Calculated properties

α-Al₂O₃ in R3̄c, No. 167, Ag incorporated on the Al sublattice, charge -1, spin 1/2, about C1 symmetry, nucleus: O with 3 Al at 1.77 to 1.89 Å and 1 Ag at 2.10 Å, 2.1 Å from the atom with the most spin / HSE / principal ¹⁷O hyperfine value (smallest in size): -2.18 MHz / principal ¹⁷O hyperfine value (middle in size): -2.26 MHz / principal ¹⁷O hyperfine value (largest in size): -18.1 MHz / core-polarization part of the isotropic ¹⁷O hyperfine coupling: 3.79 MHz
monoclinic HfO₂, N–Ti defect pair (Nᵢ–Ti_Hf), charge +2, spin 1/2, about C1 symmetry, nucleus: O with 4 Hf at 2.08 to 2.26 Å, 2.46 Å from the atom with the most spin / HSE / principal ¹⁷O hyperfine value (smallest in size): -7.73 MHz / principal ¹⁷O hyperfine value (middle in size): -7.74 MHz / principal ¹⁷O hyperfine value (largest in size): -16.4 MHz / core-polarization part of the isotropic ¹⁷O hyperfine coupling: 1.93 MHz